Crystal & Symmetry & System & Functional & Remark & Result \\
\hline
TiNb & P4/mmm & (110) surface, 9.7 Å thick film & vdW-DF-cx & - & density of states within about 0.2 eV of the Fermi level 1.565 states/eV per atom \\
MgSc2In & Pmmm & (110) surface, 7.7 Å film & GGA-PBEsol & - & density of states within about 0.2 eV of the Fermi level 1.352 states/eV per atom \\
Ti3Mo2Co & P4/mmm & (101) surface, 11.6 Å film & optB88-vdW & - & density of states within about 0.2 eV of the Fermi level 1.222 states/eV per atom; largest spin moment on one atom 0.013 μB \\
Al & I4/mmm & (110) surface, 4.0 Å thick film & GGA-PBEsol & doubtful & density of states within about 0.2 eV of the Fermi level 0.544 states/eV per atom \\
Ta2Nb5 & R-3m & - & HSE & - & density of states within about 0.2 eV of the Fermi level 1.141 states/eV per atom \\
SrMg2Ag4 & - & (100) film, about 11 Å thick (on the ordered crystal's own axes), with Zn for the outermost Ag & vdW-DF2 & - & density of states within about 0.2 eV of the Fermi level 0.378 states/eV per atom \\
VCr5 & Cmmm & (010) surface, 18.0 Å thick film & vdW-DF3-opt1 & - & density of states within about 0.2 eV of the Fermi level 0.726 states/eV per atom \\
FePt4 & I4/m & (110) surface, 13.0 Å thick film & TASK & - & density of states within about 0.2 eV of the Fermi level 0.827 states/eV per atom; spin polarisation near the Fermi level -36.72 %; largest spin moment on one atom 3.631 μB \\
PdNi2Zn3 & - & (110)-oriented slab, thickness ~8 Å, Cu replacing the outermost Ni atoms & GGA-PBEsol & doubtful & density of states within about 0.2 eV of the Fermi level 0.405 states/eV per atom \\
CaHg & - & (110)-oriented slab, thickness ~10 Å, Zn replacing the outermost Hg atoms & WC & - & density of states within about 0.2 eV of the Fermi level 0.797 states/eV per atom \\
V5Pt4Ni & P4/mmm & (101) surface, 10.5 Å thick film & BEEF-vdW & - & density of states within about 0.2 eV of the Fermi level 1.265 states/eV per atom \\
TiMoC & I41md & (110) surface, 4.5 Å thick film & r²SCAN+SOC & - & density of states within about 0.2 eV of the Fermi level 0.593 states/eV per atom \\
In6Al7 & R-3m & (10-11) surface, 14.3 Å thick film & r²SCAN & - & density of states within about 0.2 eV of the Fermi level 0.439 states/eV per atom \\
CaPd2GeSi & I4mm & (100) surface, 8.4 Å thick film & HSEsol+SOC & - & density of states within about 0.2 eV of the Fermi level 0.432 states/eV per atom \\
Sr3Pd2Ge4 & C2/m & (001) surface, 17.5 Å film & HISS & - & density of states within about 0.2 eV of the Fermi level 0.265 states/eV per atom \\
MgLaSc2Pd4 & R-3m & (11-20) surface, 6.8 Å thick film & r²SCAN & - & density of states within about 0.2 eV of the Fermi level 0.621 states/eV per atom \\
BaPd2InAl & P4/nmm & - & r²SCAN+rVV10 & doubtful & density of states within about 0.2 eV of the Fermi level 0.578 states/eV per atom \\
Ti3Mo3Ge2Si & P-62m & (10-10) surface, 12.0 Å film & optPBE-vdW & - & density of states within about 0.2 eV of the Fermi level 0.822 states/eV per atom \\
Ti2N & P-31m & (10-11) surface, 12.9 Å film & DFT-LDA & - & density of states within about 0.2 eV of the Fermi level 0.929 states/eV per atom \\
YPdAs2 & P4/nmm & (100) surface, 12.0 Å thick film & GGA-PBEsol & - & density of states within about 0.2 eV of the Fermi level 0.596 states/eV per atom \\
Ti8Ir2Ga & C2/m & (001) surface, 11.9 Å thick film & HSE & - & density of states within about 0.2 eV of the Fermi level 0.567 states/eV per atom \\
Mn & Pm-3n & - & HSE & - & density of states within about 0.2 eV of the Fermi level 1.191 states/eV per atom \\
Hf4NiGe & I422 & (100) surface, 6.5 Å thick film & GGA-PBEsol & - & density of states within about 0.2 eV of the Fermi level 1.026 states/eV per atom \\
ZrNbNiSi2 & C2/m & (001) surface, 8.2 Å thick film & r²SCAN-L & - & density of states within about 0.2 eV of the Fermi level 0.524 states/eV per atom \\
RhPd4Ni4 & - & (100)-oriented slab, thickness t ≈ 8 Å (ordered-cell indices), Pt substitution at the outermost Ni sites & BEEF-vdW & - & density of states within about 0.2 eV of the Fermi level 1.500 states/eV per atom; spin polarisation near the Fermi level -37.50 %; largest spin moment on one atom 0.960 μB \\
CuIn2Sb2 & P21/c & (001) surface, 5.6 Å thick film & r²SCAN+D4+SOC & doubtful & density of states within about 0.2 eV of the Fermi level 0.267 states/eV per atom \\
Y3Pt2Ga4 & C2/m & - & GGA-PBEsol & - & density of states within about 0.2 eV of the Fermi level 0.370 states/eV per atom \\
MgRhCuSn & F-43m & (110) surface, 8.9 Å thick film & vdW-DF-cx & - & density of states within about 0.2 eV of the Fermi level 0.419 states/eV per atom \\
SnMoSe4 & Cm & atomically thin sheet, N = 4 layers & rVV10 & - & density of states within about 0.2 eV of the Fermi level 0.481 states/eV per atom \\
Y5InSe4 & I4/m & (110) surface, 12.9 Å film & MS-B86bl & - & density of states within about 0.2 eV of the Fermi level 0.362 states/eV per atom \\
Fe2CoPd3 & P4/mmm & (110) surface, 3.7 Å thick film & HSE12s & - & density of states within about 0.2 eV of the Fermi level 0.360 states/eV per atom; spin polarisation near the Fermi level -11.15 %; largest spin moment on one atom 3.647 μB \\
Nb5Mo4 & P-3m1 & (10-10) surface, 7.8 Å thick film & GGA-PBEsol & - & density of states within about 0.2 eV of the Fermi level 0.902 states/eV per atom \\